Computed values

Within HSE06, the N_O defect (site 1 of 6) in LaGd3O6 (Pm, No. 6) (1 in 18) is found to have a calculated gap between the highest occupied and lowest unoccupied levels of 2.341 eV, a net spin magnetisation per cell of 64 μB and a largest local magnetic moment (spin contribution) of 6.869 μB.

Within PBE, the Co_Pt defect in PtAs2 (Pa-3, No. 205) (1 in 8) is found to have a calculated gap between the highest occupied and lowest unoccupied levels of 0.000 eV.

A neutral Si-on-N antisite (site 8 of 8) in GeSi5N8 (Pm) (28-atom cell) was studied in PBE0, where its calculated gap between the highest occupied and lowest unoccupied levels equals 2.208 eV, its net spin magnetisation per cell equals 1 μB and its largest local magnetic moment (spin contribution) equals 0.262 μB.

The Pb_In defect in InS (Pnnm, No. 58) (25% Pb) was studied in LDA, where its calculated gap between the highest occupied and lowest unoccupied levels equals 0.000 eV.

Si substituting for In (next to 1 As and 3 Sb) in In2AlGaSb3As (P1) (1 in 8) was studied in PBEsol, where its calculated gap between the highest occupied and lowest unoccupied levels equals 0.000 eV.

Pb3SnSe4 (R-3m, No. 166) was studied in PBE, where its calculated gap between the highest occupied and lowest unoccupied levels equals 0.191 eV.

C (Fmmm, No. 69) was studied in r²SCAN, where its calculated gap between the highest occupied and lowest unoccupied levels equals 0.000 eV.

V substituting for Cd in MgCdTe2 (R3m) (1 in 7) was studied in r²SCAN, where its calculated gap between the highest occupied and lowest unoccupied levels equals 0.937 eV.

Within r²SCAN, the neutral V_As defect (site 2 of 4) in GaAl7As4Sb4 (P1, No. 1) (32-atom cell) is found to have a calculated gap between the highest occupied and lowest unoccupied levels of 0.000 eV.

Within HSE06, the N_O defect (next to 1 Ti) in HfTiO4 (P2_1/m, No. 11) (1 in 32) is found to have a calculated gap between the highest occupied and lowest unoccupied levels of 2.417 eV, a net spin magnetisation per cell of 1 μB and a largest local magnetic moment (spin contribution) of 0.555 μB.

Within PBE, a neutral Ti vacancy in a sheet of TiSe2 (36-atom cell) is found to have a calculated gap between the highest occupied and lowest unoccupied levels of 0.000 eV.

Within HSE06, Sr3VMnO8 (R3m, No. 160) is found to have a calculated gap between the highest occupied and lowest unoccupied levels of 3.428 eV and a largest local magnetic moment (spin contribution) of 1.781 μB.

Within PBE, the Br_Te defect in trigonal Te (P3_221, No. 154) (1 in 27) is found to have a calculated gap between the highest occupied and lowest unoccupied levels of 0.000 eV.

The neutral V_Si defect (site 9 of 11) in Ge3Si11 (R3m, No. 160) (42-atom cell) was studied in GFN1-xTB (tight binding), where its calculated gap between the highest occupied and lowest unoccupied levels equals 0.000 eV.

Mo4S4Se3Te (P3m1, No. 156) was studied in GFN1-xTB (tight binding) (remark: doubtful: it relaxed to a cell whose proportions differ from the given one's by over 8%), where its calculated gap between the highest occupied and lowest unoccupied levels equals 0.166 eV.

Within PBE0, the neutral V_Sb defect in SbBN2 (P-3m1, No. 164) (32-atom cell) (remark: doubtful: the moment doesn't fit the electron count, so bands are partly filled on this k-mesh) is found to have a calculated gap between the highest occupied and lowest unoccupied levels of 0.000 eV, a net spin magnetisation per cell of 2.5 μB and a largest local magnetic moment (spin contribution) of 0.637 μB.

Within LDA, a neutral Li interstitial in galena (PbS) (Fm-3m) (32-atom cell) is found to have a calculated gap between the highest occupied and lowest unoccupied levels of 0.000 eV.

Zn substituting for In (site 3 of 3) in In3GaAs4 (R3m) (8.33% Zn) was studied in r²SCAN, where its calculated gap between the highest occupied and lowest unoccupied levels equals 0.000 eV.

The neutral V_Si defect (site 10 of 13) in Ge3Si13 (Pm, No. 6) (32-atom cell) was studied in LDA, where its calculated gap between the highest occupied and lowest unoccupied levels equals 0.000 eV.

Within r²SCAN+rVV10, Ag5HgSbO6 (P-31c, No. 163) is found to have a calculated gap between the highest occupied and lowest unoccupied levels of 0.000 eV.

Within PBE, the N_Si defect in hexagonal diamond Si (P6_3/mmc, No. 194) (under -1.5% of biaxial strain in the (0001) plane, 25% N) is found to have a calculated gap between the highest occupied and lowest unoccupied levels of 0.000 eV.

Within PBEsol, the Pb_In defect in InGa2N3 (P6_3mc, No. 186) (1 in 6) is found to have a calculated gap between the highest occupied and lowest unoccupied levels of 0.000 eV.

The neutral As_i defect in CuPt-ordered Ga2PAs (R3m, No. 160) (28-atom cell) was studied in r²SCAN+D3(BJ), where its calculated gap between the highest occupied and lowest unoccupied levels equals 0.000 eV.

Ga4AlSb5 (Cm) was studied in PBEsol+D3, where its calculated gap between the highest occupied and lowest unoccupied levels equals 0.000 eV.